{"compound": "stannite Cu2CdSnSe4", "space_group": "I-42m", "system": "Mn substituting for Cu, 25% Mn", "method": "HISS", "remark": "doubtful: the moment doesn't fit the electron count, so bands are partly filled on this k-mesh", "calculated largest energy gap near the Fermi level [eV]": 0.825, "calculated energy separation between the highest filled and lowest empty states [eV]": 0.000, "net magnetic moment of the simulation cell (spin only) [Bohr magnetons]": 4.75, "maximum spin magnetic moment on a single atom [Bohr magnetons]": 4.581, "experimental value": "undoped Cu2CdSnSe4 (tetragonal, I-42m): band gap = 0.96 eV"}
{"compound": "BiGaPt₂ZrHf", "space_group": "I4̄, No. 82", "method": "r2SCAN+D3(BJ)-ATM", "atomic volume [Å³ per atom]": 21}
{"compound": "Cu₃AgRu₂", "space_group": "Amm2, No. 38", "system": "(010) slab, 7.5-Å-thick slab", "method": "DFT (PBEsol)", "WF [eV]": 4.6}
{"compound": "Ir₂Nb", "space_group": "I4₁/amd, No. 141", "system": "(001) slab, 18.0-Å-thick slab", "method": "r2SCAN meta-GGA", "WF [eV]": 5.0}
{"compound": "Al₃In₃B₂N₈", "space_group": "Cmm2, No. 35", "system": "Pb_In (site 2 of 2), 1 of 6 replaced", "method": "r2SCAN+rVV10", "remark": "doubtful", "net magnetic moment of the simulation cell (spin only) [Bohr magnetons]": 0.500, "maximum spin magnetic moment on a single atom [Bohr magnetons]": 0.083}
{"compound": "SnSb2Te4", "space_group": "R-3m", "system": "Se substituting for Te (3-fold site), 1 in 16", "method": "optB88-vdW", "remark": "doubtful: it includes the strain energy of another functional's geometry", "substitution energy [eV]": -0.1}
{"compound": "Ba₃NaSbO₆", "space_group": "R3̄c, No. 167", "system": "neutral Vac_Ba, 44 atoms per supercell", "method": "DSH", "calculated largest energy gap near the Fermi level [eV]": 3.662, "calculated energy separation between the highest filled and lowest empty states [eV]": 2.294, "net magnetic moment of the simulation cell (spin only) [Bohr magnetons]": 2, "maximum spin magnetic moment on a single atom [Bohr magnetons]": 0.786}
{"compound": "Mg5Zn4Al4", "space_group": "I4/m", "system": "(101) surface, 11.3 Å film", "method": "PBEsol+D3(BJ)", "density of states within about 0.2 eV of the Fermi energy [states/eV per atom]": 0.357}
{"compound": "LaSeCl", "space_group": "Pnma, No. 62", "system": "(100) slab, 7.5-Å-thick slab", "method": "DFT-LDA", "remark": "doubtful: it includes the strain energy of another functional's geometry", "E_surf [J/m2]": 0.9}
{"compound": "Rh₂VTi", "space_group": "P4/mmm, No. 123", "method": "DFT (PBEsol)", "atomic volume [Å³ per atom]": 14}
{"compound": "In₂Rh", "space_group": "Fm3̄m, No. 225", "method": "DFT (PBEsol)", "frequency of the lowest Γ-point optical mode (negative values denote imaginary frequencies) [cm^-1]": 144.7}
{"compound": "Sn₅Ge₇", "space_group": "Cm, No. 8", "system": "Si_Ge (site 2 of 7), 14.3% Si doping", "method": "r2SCAN+D3(BJ)-ATM", "density of states within about 0.4 eV of the Fermi energy [states/eV per atom]": 0.060}
{"compound": "ZnCaO₂", "space_group": "Pnma, No. 62", "system": "neutral Vac_O (6-fold site), 32-atom supercell, elemental reference states", "method": "DFT (PBEsol)", "E_form [eV]": 4.8}
{"compound": "ZnAgBa₄", "space_group": "P4/mmm, No. 123", "method": "DFT (PBEsol)", "density of states within about 0.4 eV of the Fermi energy [states/eV per atom]": 1.012}
{"compound": "cobalt phosphosulfide", "space_group": "Pmn2₁, No. 31", "system": "neutral Co_S, 24 atoms per supercell", "method": "r2SCAN+rVV10", "net magnetic moment of the simulation cell (spin only) [Bohr magnetons]": 3, "maximum spin magnetic moment on a single atom [Bohr magnetons]": 2.086}
{"compound": "MgCd3STe3", "space_group": "R3m", "method": "r2SCAN meta-GGA", "unit-cell parameter a [Å]": 4.500, "c-axis lattice parameter [Å]": 44.12}
{"compound": "Cu₄AuLa", "space_group": "F4̄3m, No. 216", "method": "DFT-LDA", "density of states within about 0.4 eV of the Fermi energy [states/eV per atom]": 0.463}
{"compound": "InZnSr₄", "system": "thin (110)-oriented layer, thickness ~8 Å, Al replacing the outermost In atoms", "method": "DFT (PBEsol)", "avg. NN distance rNN [Å]": 3.311, "vertical height h between the lowest and highest atoms [Å]": 5.702, "nearest-neighbour separation between a substitutional atom and the host film [Å]": 3.307}
{"compound": "FeMn", "space_group": "P3̄m1, No. 164", "system": "(101̄0) slab, 8.5-Å-thick slab", "method": "DFT (PBEsol)", "remark": "doubtful", "net magnetization [μB/atom]": 0.1}
{"compound": "Sn3GeSi10", "space_group": "Cm", "system": "neutral H interstitial, 42-atom cell", "method": "HSE06 hybrid DFT", "density of states within about 0.4 eV of the Fermi energy [states/eV per atom]": 0.052}
{"compound": "Zn₂AgLa", "space_group": "Fm3̄m, No. 225", "method": "vdW-DF3-opt2", "density of states within about 0.4 eV of the Fermi energy [states/eV per atom]": 0.473}
{"compound": "Mo₃W₂Nb", "space_group": "Cmmm, No. 65", "system": "(010) slab, 19.0-Å-thick slab", "method": "HISS", "calculated band gap [eV]": 0.0}
{"compound": "NaRuPb2O6", "space_group": "P21/c", "system": "(001) surface, 16.1 Å film", "method": "DFT (PBEsol)", "net magnetization [μB/atom]": 0.1}
{"compound": "ZnPt₄La", "space_group": "Cmmm, No. 65", "method": "r2SCAN+SOC", "density of states within about 0.4 eV of the Fermi energy [states/eV per atom]": 0.431}